Computed values

- CuAl3O6 [C2]: r2SCAN+U formation enthalpy -2.65 eV per atom
- BaSrSF2 [I4mm]: r²SCAN formation enthalpy -3.43 eV per atom
- Sr6Mg19Al4 [F-43m]: r²SCAN formation enthalpy -0.12 eV per atom
- Pt2CuSn4 [R-3m]: r²SCAN formation enthalpy -0.36 eV per atom
- PtMo₁₇S₃₆ [#38]: HSE06+D3 formation enthalpy -0.86 eV per atom
- Cu₁₇S₈ [#3]: r2SCAN+rVV10 formation enthalpy -0.12 eV per atom
- K3Ta8Te4Se6S6 [P-6m2]: r²SCAN formation enthalpy -1.08 eV per atom
- SrNiO2 [R-3]: HSEsol formation enthalpy -2.00 eV per atom
- CaGa12O19 [P63mc]: HSE formation enthalpy -2.01 eV per atom
- Ni₁₂Au₂HgSn₅ [#42]: r2SCAN+rVV10 formation enthalpy -0.10 eV per atom
- Sr₃PbGa₈S₁₆ [#70]: r²SCAN formation enthalpy -1.24 eV per atom
- Zr3As [P42/n]: r²SCAN formation enthalpy -0.83 eV per atom